Crystal, System, Method, Remark, Result
HfCl4 adsorbed on a free sheet of graphene, "coverage 0.77 per nm², intact", r²SCAN+rVV10, not checked against measurements, ΔE_ads (negative means binding) -0.43 eV
AlH3(NMe3) adsorbed on bare Cu(111), "molecular adsorption, coverage 1.14 nm⁻²", vdW-DF2, "the same calculation in r2SCAN+rVV10 missed its lab check; at best metastable, as a reacted form is lower in r2SCAN+rVV10", ΔE_ads (negative means binding) -0.71 eV
SiH2(NHtBu)2 adsorbed on α-cristobalite SiO2(101) with 2.4 OSiMe3 and 2.4 OH per nm², "molecular adsorption, coverage 0.61 nm⁻²", rev-vdW-DF2//r²SCAN+rVV10, "not checked against measurements; distant slab atoms move, so it may depend on the cell's size; one of several forms of this termination", ΔE_ads (negative means binding) -0.48 eV
HfCl4 on amorphous Al2O3 with 7.2 OH/nm², "molecular adsorption, coverage 0.90 nm⁻²", RPBE-D3//r²SCAN+rVV10, "not checked against measurements; one small patch, and a learned potential made the glass; the surface is metastable, as it has a lower form; a bond of the surface opens", ΔE_ads (negative means binding) -1.84 eV
"ZrCl4 adsorbed on amorphous Si2N2O with 1.7 NH2, 3.4 OH and 3.4 NH per nm²", "coverage 0.85 per nm², intact", HSE06-D3//r²SCAN+rVV10, "not checked against measurements; one small patch, and a learned potential made the glass; the surface is metastable, as it has a lower form", ΔE_ads (negative means binding) -1.86 eV
"AlMe2Cl adsorbed on GaN(10-10), with one OH on each top Ga and one H on each top N", "molecular adsorption, coverage 1.01 nm⁻²", rev-vdW-DF2//r²SCAN+rVV10, "not checked against measurements; counts from the monomer, though the vapour can be largely dimers", ΔE_ads (negative means binding) -1.69 eV
Mo(PF3)6 adsorbed on Si-terminated Mo3Si(110) with 8.9 × 10¹⁴ atoms/cm² of predeposited Si, lateral cell area: 2.03 nm², r²SCAN+rVV10//rev-vdW-DF2, the same calculation in rev-vdW-DF2 missed its lab check on clean surfaces, binding energy to the surface (negative if bound) -0.69 eV; change in adsorption energy relative to the clean surface (positive = weaker binding) -0.04 eV
"Ta(NMe2)5 adsorbed on Ru(0001), with a full layer of H in fcc hollows", "molecular adsorption, coverage 0.99 nm⁻²", rev-vdW-DF2, "not checked against measurements; at best metastable, as a reacted form is lower in r2SCAN+rVV10", ΔE_ads (negative means binding) -0.89 eV
NH2 adsorbed on bare Ta(110), "coverage 0.81 per nm², intact", r²SCAN+rVV10, this method missed its lab check, ΔE_ads (negative means binding) -4.10 eV
CH3CHNCH3(ads) on IrSi(011) (b < a < c setting) with outermost Si layer, -, r²SCAN+rVV10//rev-vdW-DF2, the same calculation in rev-vdW-DF2 missed its lab check, "binding energy to the surface (negative if bound) -1.97 eV; reaction energy to form it from the gases CH4, NH3 and H2 1.94 eV"
"1,3-cyclohexadiene adsorbed on Rh(111)", "chd: 1,3-cyclohexadiene", optB88-vdW//rev-vdW-DF2, the same calculation in rev-vdW-DF2 missed its lab check, binding energy to the surface (negative if bound) -2.30 eV; formation energy relative to CH4(g) and H2(g) 4.20 eV
"Si2H6 on m-HfO2(-111) bearing 2.3 singly coordinated OH, 2.3 bridging OH and 2.3 molecular H2O per nm²", "molecular adsorption, coverage 0.76 nm⁻²", HSE06-D3//r²SCAN+rVV10, not checked against measurements, ΔE_ads (negative means binding) -0.65 eV
"SiH4 on Si(100)(2×1) with a single NH2 and a single H on each dimer, the NH2 groups aligned on one side of the row", "molecular adsorption, coverage 0.85 nm⁻²", CCSD(T)-corrected RPA+rSE//r²SCAN+rVV10, not checked against measurements, ΔE_ads (negative means binding) -0.20 eV
TiCl4 adsorbed on a bare TaC(100) slab, "molecular adsorption, coverage 0.78 nm⁻²", vdW-DF2, the same calculation in r2SCAN+rVV10 missed its lab check, ΔE_ads (negative means binding) -3.37 eV
EtSH adsorbed on bare Ni(111), "coverage 1.20 per nm², intact", rev-vdW-DF2, "the same calculation in r2SCAN+rVV10 missed its lab check; at best metastable, as a reacted form is lower in r2SCAN+rVV10", ΔE_ads (negative means binding) -1.31 eV
"pyridine adsorbed on fluorinated anatase TiO2(101), with 5.2 terminal F and 5.2 bridging F per nm²", "molecular adsorption, coverage 0.86 nm⁻²", RPBE-D3//r²SCAN+rVV10, not checked against measurements, ΔE_ads (negative means binding) -0.66 eV